Simulation summary

Crystal & Symmetry & Case & Method & Theoretical min. direct gap [eV] \\
\hline
GeSi9 & Imm2 & in the SnSi9 lattice & evGW@r2SCAN & 1.449 \\